Computed values

CoAl<sub>3</sub> (P4/mmm); LDA (remark: without LO-TO splitting); top zone-centre optical mode: 321 cm^-1
PbGeO<sub>2</sub> (Cm), at 2 GPa; LDA; computed direct band gap: 1.113 eV
Zr<sub>2</sub>Pt<sub>3</sub>S<sub>2</sub>Se<sub>8</sub> (P-3m1), +3.6% uniaxial strain along [11-20]; PBE+D3(BJ); length of lattice vector a: 3.724 angstrom; unit-cell parameter c: 26.57 angstrom; density: 7.453 g/cm^3; average distance from each atom to its closest neighbor: 2.544 angstrom; shortest Pt nearest-neighbour distance: 2.502 angstrom; first-shell Pt bond distance (max.): 2.536 angstrom
InGa<sub>3</sub>Al<sub>2</sub>N<sub>6</sub> (Cm), +1% biaxial strain in the (001) plane; LDA; computed band gap E<sub>g</sub>: 1.70 eV
Ga<sub>3</sub>B<sub>2</sub>P<sub>3</sub>Sb<sub>2</sub> (R3m), at 4 GPa; revPBE; average volume per atom: 19.7 Å³/atom
Pb<sub>2</sub>ZnSe<sub>2</sub>Te (Immm); LDA (remark: doubtful); electronic density of states near the Fermi level (within about 0.2 eV): 0.108 states/eV per atom
CuGaTi<sub>2</sub>Se<sub>6</sub> (P4/mmm); GGA-PBE; average volume per atom: 24.4 Å³/atom
TiRuO<sub>3</sub> (R3c); GW (G₀W₀@PBE); computed band gap E<sub>g</sub>: 1.03 eV
SnGe (P63/mmc); LDA; density: 6.968 g/cm^3; average distance from each atom to its closest neighbor: 2.846 angstrom; length of lattice vector a: 3.846 angstrom; unit-cell parameter c: 7.119 angstrom; min. NN distance for Sn: 2.846 angstrom
Cs<sub>4</sub>MgAs<sub>2</sub>Cl<sub>12</sub> (R-3m), +0.5% biaxial strain in the (10-10) plane; MACE-MPA-0 (machine-learned potential); ΔE vs. the undeformed cell: 0.133 meV atom⁻¹; ⟨σ<sub>∥</sub>⟩ (tension positive): 0.132 GPa
Sc<sub>2</sub>YN<sub>3</sub> (P-3m1); mBJ; computed direct band gap: 1.645 eV
TaW<sub>2</sub>CN<sub>2</sub> (P-6m2); LDA; electronic density of states near the Fermi level (within about 0.2 eV): 0.304 states/eV per atom
WMo (Cmmm); GGA-PBEsol (remark: doubtful: it includes the strain energy of another functional's geometry); relative energy vs. the Ama2 polymorph: -90.55 meV atom⁻¹
Si<sub>3</sub>C<sub>2</sub>Ge (Cm), -0.75% biaxial strain in the (001) plane; GGA-PBEsol; average volume per atom: 13.1 Å³/atom
monoclinic ZrO<sub>2</sub>, +3% biaxial strain in the (001) plane; GGA-PBE (remark: doubtful); directional harmonic mean hole mass ⟨1/m<sub>h</sub>*⟩⁻¹: 2.604 mₑ
cubic PbZrO<sub>3</sub>; GGA-PBE; length of lattice vector a: 4.187 angstrom; density: 7.835 g/cm^3; average distance from each atom to its closest neighbor: 2.267 angstrom; vs experimental value: a = 4.15 Å (cubic, 573 K), density = 7.9826 g/cm³ (cubic perovskite, 520 K, X-ray density from lattice constant)